Calculated properties

1. rhombohedral CsBa₂La₁₁Cu₂₀Au₄ in R-3m: PBEsol magnetic moment 0.0 μB per atom
2. orthorhombic Fe₂Mo₃O₁₂ in Pbcn, element: Li: r2SCAN+U mean binding energy of Li in the voids 3.05 eV, mean voltage on filling with Li 3.05 V, swelling on filling with Li 2.0 %, Li atoms taken up per formula unit 2, energy above rivals once filled with Li 25 meV per atom
3. CoCu12 in Im-3: PBEsol bulk modulus 159 GPa
4. Ba29MoO32 in Cmmm: r2SCAN formation energy -2.7 eV per atom